gallium(III) nitride (space group No. 186), V_Ga-mediated Mg_Ga diffusion, wurtzite, charge state -4 / HSE06 (remark: The guest and the vacancy have formal charges of one sign, so they may repel, and be kept together only by the definition) / migration barrier in the (0 0 1) plane 2.29 eV / energy at the top of the highest solute-atom jump 1.90 eV
gallium antimonide, Br hopping between interstitial positions, zinc-blende, charge state +1 / RPA+ on r2SCAN's orbitals (remark: The final single points moved r2SCAN's barrier by -0.14 eV, so it depends on the k-points, or on which electronic state a run finds; not checked against measurements) / 3D migration barrier 1.17 eV
gallium(III) oxide, V_Ga-mediated Mg_Ga diffusion, β-phase, charge state -4 / RPA+ on HSE06's orbitals (remark: The guest and the vacancy have formal charges of one sign, so they may repel, and be kept together only by the definition; this method missed its lab check) / ΔEm ([0 1 0] direction) 1.96 eV
Sc5HfN5 (space group No. 12), N hopping between interstitial positions, path: the easiest / r2SCAN on a learned potential's paths / migration barrier Em 4.53 eV